Within DFT-r2SCAN, Cu2CdGeSe2S2 (C2) is found to have a field gradient Vzz (Cu) of -1.69 ×10²¹ V/m², a field gradient's asymmetry (Cu) of 0.61, a quadrupole coupling size (Cu) of 9.02 MHz, a highest NQR line (Cu) of 4.78 MHz, a field gradient Vzz (Cd) of 4.80 ×10²¹ V/m² and a field gradient's asymmetry (Cd) of 0.03.
Within DFT-r2SCAN, YRu4Sn6 (I-42m) is found to have a reflectance (450 nm) of 49 %, a reflectance (550 nm) of 46 %, a reflectance (633 nm) of 44 % and a reflectance (650 nm) of 45 %.
Cs3LaPm2S6 (C2/m) was studied in r2SCAN+rVV10, where its mean Bader basin volume (Cs) equals 36.7 Å³, its mean Bader basin volume (La) equals 21.4 Å³, its mean Bader basin volume (Pm) equals 18.9 Å³ and its mean Bader basin volume (S) equals 33.8 Å³.
Within DFT-r2SCAN, CrNi2Pd (P4/mmm) is found to have an interband ε2 (3 eV) of 15 and an interband ε2 (5 eV) of 6.7.
CrZn12 (I4/mmm) was studied in DFT-r2SCAN, where its site moments (Cr) equals 3.85 μB.
Mg14FeSn (Amm2) was studied in DFT-r2SCAN, where its formation energy equals 0.05 eV/atom.
Within DFT-r2SCAN, the Mössbauer hyperfine parameters of 119Sn in La3Cu4Sn2Ge2 (Immm) is found to have an isomer shift against CaSnO3 or SnO2 (Sn) of 1.74 mm/s, a quadrupole splitting (Sn) of 1.00 mm/s, a field gradient Vzz (Sn) of -10.7 ×10²¹ V/m² and a field gradient's asymmetry (Sn) of 0.90.
Within DFT-r2SCAN, Ti4Pd4Au (I4/mmm) is found to have a states at Fermi level with spin-orbit coupling of 0.90 per eV per atom.